* an O vacancy in amorphous InGaZnO4, mean over sites, Fermi level at the conduction band minimum, against ½O2: HSE06 (remark: a learned potential made the glass; not checked against measurements; some of its traps are shallow in r2SCAN, and may ionise in a larger cell) charged-state formation energy (q = 0) 3.50 eV
* water molecule taken up intact or as two OH groups by an amorphous oxide of indium, gallium and zinc in the atomic ratio 1:1:2, mean over sites beside voids, Fermi level at the conduction band minimum, against water vapour: DD-PBE0 (remark: a learned potential made the glass; not checked against measurements, and a related check on crystals missed; without dispersion) formation energy (charge 0, as two hydroxyls) -1.07 eV, formation energy (charge 0, as a whole molecule) -0.48 eV
* CH3NH adsorbed on Si-terminated ZrSi2(021) (axes c < a < b): r2SCAN+rVV10//rev-vdW-DF2 (remark: the same calculation in rev-vdW-DF2 missed its lab check) formation energy E_f with respect to gaseous CH4, NH3 and H2 -0.58 eV
* interstitial H in amorphous In-Ga-Zn oxide (In:Ga:Zn = 3:1:2), mean over 3 sites with 1 In around the site, Fermi level at the conduction band minimum, against ½H2: HSE06 (remark: a learned potential made the glass; not checked against measurements) E_f (q = -1, hydride only at q = -1) 1.21 eV